When InBN2 [P-4m2] ((001) in-plane biaxial strain of -3%) is calculated with PBE+D3, the strain energy is 22.50 meV/atom and the average in-plane normal stress (+ tensile, − compressive) is -12.28 GPa. When ordered Hg0.5Zn0.5S [P3m1] is calculated with GGA-PBEsol, the volume per atom is 22.1 Å³/atom. When MgCdSe2 [P3m1] is calculated with mBJ, the hole conductivity effective mass (directional harmonic mean) is 0.557 m_e. When 2H-SnS2 ((0001) in-plane biaxial strain of -0.5%) is calculated with LDA (VWN), the theoretical minimum direct band gap is 1.587 eV. Experimentally, unstrained SnS2 (CdI2 type, P-3m1) has a smallest direct gap of 2.88 eV (single crystal, forbidden direct transitions, optical absorption).